Compound  Space group  System  Method  Remark  Electron effective mass [m_0]
Mg₃Hg₂S₄Se  I4̄m2, #119  -  v2-sregTM  -  0.18
Rb2SeBr6  Fm-3m  on the lattice of Rb2SeCl6  DFT (LDA)  -  0.28
NaCdI₃  R3̄, #148  +2% equibiaxial strain in (0001), other strain components zero  DFT-HSE06  -  0.29
YAuOS  Cmme, #67  biaxially strained by +1% in the (001) plane  GLLB-SC  -  1.35
Zn₃HgS₃Se  Amm2, #38  -  v2-sregTM  -  0.14
AgGaTe2  I-42d  +1% uniaxial strain along [110], other dimensions held  DFT-HSE06  -  0.09
HfMo₂S₈  P3̄m1, #164  -  r2SCAN+D3(BJ)  -  0.75
C₄H₅N₃Se  P1̄, #2  with the lattice vectors of C₄H₅N₃S  rVV10  -  1.94
Ba₂SrMgTe₄  P2/m, #10  -  DFT-PBEsol  doubtful  0.37
SrZrTi₂O₇  C2, #5  -  optB88-vdW  -  2.02
chalcopyrite silver gallium selenide  I4̄2d, #122  -  DFT-HSE06  -  0.12
Rb₂AuRhF₆  Fm3̄m, #225  with the lattice vectors of Rb₂AgRhF₆  DFT-HSE06  -  0.64
tungsten diselenide (WSe₂)  P6̄m2, #187  +3% equibiaxial strain in (0001), other strain components zero  TM  -  0.44
Pb₂ZrSnO₆  Pmm2, #25  +2% equibiaxial strain in (001), other strain components zero  DFT-r2SCAN  -  0.37
Cd₂Zn₂SeTe₃  Amm2, #38  -  DFT-PBEsol  -  0.06
C2P2O6S2  C2/c  at 6 GPa  HLE17  doubtful  1.69